Holes in ErSCl (space group Pmmn) was studied in r2SCAN + SOC, where its Seebeck coefficient at 600 K and a carrier concentration of 1e+18 cm⁻³ equals 624 μV/K, its Seebeck coefficient at 600 K and a carrier concentration of 1e+19 cm⁻³ equals 427 μV/K, its Seebeck coefficient at 600 K and a carrier concentration of 1e+20 cm⁻³ equals 236 μV/K and its Seebeck coefficient at 600 K and a carrier concentration of 1e+21 cm⁻³ equals 91 μV/K.
Electrons in Hg(NO3)(OH) (space group P21/c) was studied in r2SCAN + SOC, where its Seebeck coefficient at 600 K and a carrier concentration of 1e+18 cm⁻³ equals -535 μV/K, its Seebeck coefficient at 600 K and a carrier concentration of 1e+19 cm⁻³ equals -338 μV/K, its Seebeck coefficient at 600 K and a carrier concentration of 1e+20 cm⁻³ equals -157 μV/K and its Seebeck coefficient at 600 K and a carrier concentration of 1e+21 cm⁻³ equals -43 μV/K.
Conduction electrons in orthorhombic germanium selenide was studied in HSE06 + SOC, where its Seebeck coefficient at 600 K and a carrier concentration of 1e+18 cm⁻³ equals -630 μV/K, its Seebeck coefficient at 600 K and a carrier concentration of 1e+19 cm⁻³ equals -433 μV/K, its Seebeck coefficient at 600 K and a carrier concentration of 1e+20 cm⁻³ equals -246 μV/K and its Seebeck coefficient at 600 K and a carrier concentration of 1e+21 cm⁻³ equals -85 μV/K.
Conduction electrons in orthorhombic K₂SnO₂ (space group P2₁2₁2₁) was studied in HSE06 + SOC, where its Seebeck coefficient at 600 K and a carrier concentration of 1e+18 cm⁻³ equals -703 μV/K, its Seebeck coefficient at 600 K and a carrier concentration of 1e+19 cm⁻³ equals -505 μV/K, its Seebeck coefficient at 600 K and a carrier concentration of 1e+20 cm⁻³ equals -311 μV/K and its Seebeck coefficient at 600 K and a carrier concentration of 1e+21 cm⁻³ equals -132 μV/K.